Computed values

W5Ti3 in #229 by DFT-r2SCAN -> electron-phonon interaction constant lambda 0.906, electron MFP at 300 K 3.254 nm
RhPt3 in #65 by DFT-PBEsol -> electron-phonon interaction constant lambda 0.533, electron MFP at 300 K 4.446 nm
Al5Ta3 in #65 by DFT-r2SCAN -> electron-phonon interaction constant lambda 0.391, electron MFP at 300 K 8.486 nm
Al3Ru in #63 by DFT-PBEsol -> electron-phonon interaction constant lambda 0.439, electron MFP at 300 K 6.769 nm
AlAg2 in #63 by DFT-PBEsol -> electron-phonon interaction constant lambda 0.305, electron MFP at 300 K 16.42 nm
Ti2NbSb in Ama2 by DFT-PBEsol (remark: doubtful) -> electron-phonon interaction constant lambda 1.319, electron MFP at 300 K 0.950 nm
ZrNbB4 in Pmma, 2 + 2 superlattice by DFT-r2SCAN -> electron-phonon interaction constant lambda 0.559, electron MFP at 300 K 7.974 nm
ordered Hf0.25Ti0.75 in #63 by DFT-PBEsol -> electron-phonon interaction constant lambda 0.604, electron MFP at 300 K 2.572 nm
CuRuW2 in #65 by DFT-r2SCAN -> electron-phonon interaction constant lambda 0.477, electron MFP at 300 K 7.147 nm
TiZrSi in #46 by DFT-r2SCAN -> electron-phonon interaction constant lambda 0.241, electron MFP at 300 K 8.252 nm
TiNb3CN2 in #44 by DFT-r2SCAN -> electron-phonon interaction constant lambda 0.889, electron MFP at 300 K 2.446 nm
CuNb3 in #65 by DFT-r2SCAN -> electron-phonon interaction constant lambda 0.616, electron MFP at 300 K 4.683 nm
Mo3Ti in #225 by DFT-r2SCAN -> electron-phonon interaction constant lambda 0.443, electron MFP at 300 K 8.399 nm
YCu2In in Fm-3m, on the lattice of HfCu2In by DFT-PBEsol -> electron-phonon interaction constant lambda 0.236, electron MFP at 300 K 12.84 nm
RuPt5Ge2Si in #38 by DFT-r2SCAN -> electron-phonon interaction constant lambda 0.444, electron MFP at 300 K 4.436 nm
InTi in #11 by DFT-PBEsol (remark: doubtful: it relaxed to a cell whose proportions differ from the given one's by over 8%) -> electron-phonon interaction constant lambda 0.358, electron MFP at 300 K 3.813 nm